First-principles data

## a Si dangling bond (backed by two O and one Si) near the interface of SiO2 on Si(110), 1.4 Å into the amorphous SiO2 from interface 1, total charge 0, reaction: among the atoms of Si• + H2S, a step that breaks S-H and forms Si-H
RPBE results
remark: one path at one site in one model; a more direct path may be much lower; not checked against measurements
energy at the top of the minimum-energy path relative to the unreacted neutral dangling bond and isolated H2S: 1.71 eV